DFT results

Task: estimate the RPBE at r2SCAN's lattice result for the carbon–aluminum complex (CO–AlIn) in bixbyite In2O3 in Ia-3 (C1-symmetric defect with net charge +4) (remark: further local modes may be missing).
Answer: average distance between the defect C atom and 2 neighboring O atoms 1.287 Å and average distance between the defect Al atom and 3 neighboring O atoms 1.776 Å